Computed values

HfF + O channel of gas-phase HfOF dissociation by r2SCAN-D4//ωB97X-D3(BJ) (remark: not checked against measurements) => bond dissociation energy at 0 K 7.66 eV
NO adlayer on Al-terminated Al₃Ta(110), surface cell area 1.4 nm² by optB88-vdW//rev-vdW-DF2 (remark: not checked against measurements) => mean adsorption energy per adsorbate (negative if bound) (0.7 per nm²) -2.66 eV